First-principles data

[r2SCAN] Pb2Ge3HgTe6 in C2/m: average distance from the Ge site to its 6 nearest neighbors = 3.006 Å